Calculations on TaVO₅(010) in P2₁/m, No. 11 (film 7.5 angstroms in thickness) with GGA-PBE yield an electron affinity χ of 4.99 eV.
With HSE06@PBE, we obtain for a two-dimensional crystal of HfSn₂S₅Se in Cm, No. 8 (layer count 2) an electron affinity χ of 5.30 eV.